First-principles data

Cr5W4 [I4/mmm], neutral O interstitial defect, cell size N_atoms = 27 by DFT (PBEsol) => D(E) averaged from about 0.4 eV below to about 0.4 eV above E_F 0.779 states/eV per atom
Na2TiF6 [P-31m], S substituting for F, 1 in 18 by GW (G0W0@r2SCAN) => theoretical widest DOS gap near the Fermi level E_F 3.950 eV, theoretical energy of the lowest unoccupied state relative to the highest occupied state 3.950 eV
PtNa2S2 [Immm], (010)-oriented surface, film 6.6 angstroms in thickness by DFT-LDA (remark: doubtful: it includes the strain energy of another functional's geometry) => surface energy 0.35 J m-2
GaIr2 [P2/m], neutral Ir vacancy (next to 2 Ga and 10 Ir), cell size N_atoms = 24 by SOGGA => D(E) averaged from about 0.4 eV below to about 0.4 eV above E_F 0.647 states/eV per atom
CsHg2GaSe4 [I222], (010) surface, 12.4 Å film by r2SCAN meta-GGA => ionization energy 5.82 eV
Ti5Ge2Bi [Fmmm], Zn substituting for Ge, 1 in 8 by HSE06 hybrid DFT => substitution energy E_sub 1.90 eV
osbornite (TiN) by optPBE-vdW => ν_VRH 0.227, longitudinal sound velocity v_l (polycrystalline) 9.860 km/s, transverse wave speed c_T in a polycrystalline solid 5.858 km/s, Debye temperature from elastic wave velocities 906.5 K; vs experimental value: Poisson's ratio = 0.19 (cubic), longitudinal speed of sound = 9.4 km/s (Brillouin scattering), transverse speed of sound = 5.72 km/s (Brillouin scattering), Debye temperature = 636 K (B1, calorimetric, computed per mole of metal atoms, not per mole of all atoms, low-temperature specific heat)
Ge2Si [I4_1/amd], (101)-oriented surface, 7.7 Å thick hydrogen-passivated film by r2SCAN meta-GGA => electron affinity (EA) 3.17 eV
Sn2InCu2Ag3 [Pm] by r2SCAN meta-GGA => D(E) averaged from about 0.4 eV below to about 0.4 eV above E_F 0.306 states/eV per atom
V3Ta2TiC3 [P3m1], substitutional N impurity at the C site (site 2 of 3), 16.7% N doping by DFT (PBEsol) => D(E) averaged from about 0.4 eV below to about 0.4 eV above E_F 0.607 states/eV per atom
BiZnCu [F-43m] by DFT (PBEsol) => D(E) averaged from about 0.2 eV below to about 0.2 eV above E_F 0.330 states/eV per atom, average electron speed at the Fermi level 10.46 10⁵ m/s
Pt7Cu5 [C2/m], (010) surface, 12.1 Å film by HSEsol => theoretical E_g 0.00 eV